Calculated properties

1. Cu₂SrO₂ (I4₁/amd, #141), uniaxially strained by +1.6% along [110]: GGA-PBEsol lowest optical phonon frequency at Γ (imaginary shown as negative) 51.27 cm⁻¹, average high-frequency dielectric constant 6.252, zero-frequency electronic refractive index (directional average) 2.501
2. SnCdCu₂S₂Te₂ (Fmm2, #42): GGA-PBEsol DOS near E_F (about ±0.4 eV) 0.160 states/eV per atom, isotropic shear modulus μ (Hill approximation) 20.81 GPa, Hill Young's modulus E_H 56.00 GPa, largest normal-mode wavenumber at the simulation cell's Brillouin-zone center 285.9 cm⁻¹, ν_VRH 0.345, polycrystalline longitudinal elastic wave velocity v_l 3.942 km s⁻¹
3. LiBaScP2 (I-4m2): TASK orientationally averaged effective hole mass (harmonic average) 0.786 mₑ
4. AgSr₂ (Pnnm, #58), at 2 GPa: AM05 lowest optical phonon frequency at Γ (imaginary shown as negative) 27.37 cm⁻¹
5. SiCl₃ (R3̄, #148), at 2 GPa: rVV10 (remark: without LO-TO splitting) ω_max(Γ) 606 cm⁻¹
6. Al₂PtRu (P4/mmm, #123): MACE-MPA-0 (machine-learned potential) isotropic shear modulus μ (Hill approximation) 103.2 GPa, Hill Young's modulus E_H 267.9 GPa, ν_VRH 0.297, polycrystalline longitudinal elastic wave velocity v_l 5.849 km s⁻¹, polycrystalline transverse sound velocity 3.141 km s⁻¹, θ_D^el 434.4 K
7. D022 Al₃Ta, +1.5% shear deformation between [100] and [001]: HSE DOS near E_F (about ±0.2 eV) 0.107 states/eV per atom, strain energy per atom 1.269 meV/atom, shearing stress 1.730 GPa
8. Au₈WTa (Cmmm, #65): r²SCAN ρ_calc 18.70 g/cm³, ⟨d_NN⟩ 2.859 Å, unit cell dimension a 4.073 Å, b-axis length 20.76 Å, unit cell dimension c 4.076 Å, average distance from the W site to its 12 nearest neighbors 2.856 Å